{"compound": "Si(100)-(2×1), with one NH2 and one H on each dimer, and every NH2 on the same side of the row", "system": "surface N atom (bonded to 2 H and Si, and to Si of the adsorbate; donating an H bond to I, donating an H bond to N; level with the adsorbate-free surface's top heavy atom) beside reacted SiH2I2 (split into H2ISi (on N) and I (with no bond to the surface)), coverage 0.85 per nm²", "method": "r2SCAN on r2SCAN+rVV10 geometries", "remark": "other products may be lower", "ground-state Bader charge of N [e]": -1.83, "Bader charge on core-ionised N, counting the hole's positive charge [e]": -1.61}
{"compound": "an extra N atom in amorphous W64B20N16", "system": "in one cell, at the highest saddle of the easiest endless path, with nearby atoms B 1.47, B 1.48, W 2.13, W 2.14, W 2.31 Å away", "method": "DFT (r2SCAN)", "remark": "a learned potential made the glass", "Bader charge on N [e]": -2.02, "approximate partial atomic volume of nitrogen [Å3]": 5.9, "largest displacement magnitude among host atoms (on W) [Å]": 0.52}
{"compound": "sinoite (Si2N2O)", "system": "defect pair of a phosphorus substitutional on silicon and a phosphorus substitutional on silicon, charge 0", "method": "DFT (r2SCAN)", "Bader atomic charge at a single N site (distance to defect centre: 2.8 Å) [e]": -2.24, "mean QTAIM charge q(Si) of 2 atoms 3.1 Å from the centre of the defect [e]": 3.12, "Bader atomic charge at a single O site (distance to defect centre: 3.3 Å) [e]": -1.61, "Bader atomic charge at a single Si site (distance to defect centre: 3.5 Å) [e]": 3.11, "Bader atomic charge at a single Si site (distance to defect centre: 3.6 Å) [e]": 3.12, "Bader atomic charge at a single N site (distance to defect centre: 3.7 Å) [e]": -2.29}
{"compound": "(100) surface of Si0.5Ge0.5 with each dimer capped by OH at silicon and H at germanium, the groups alternating sides along the row", "system": "N atom (bonded to 2 C and Hf, and to Si of the surface) of intact adsorbed Hf(NMe2)4, coverage 0.82 per nm²", "method": "r2SCAN on r2SCAN+rVV10 geometries", "remark": "one random arrangement of the alloy; at best metastable, as a reacted form is lower", "ground-state Bader charge of N [e]": -1.45, "Bader charge on core-ionised N, counting the hole's positive charge [e]": -1.29, "ΔN_Bader of the adsorbate (core-hole state minus ground state, overestimates charge transfer)": 0.21}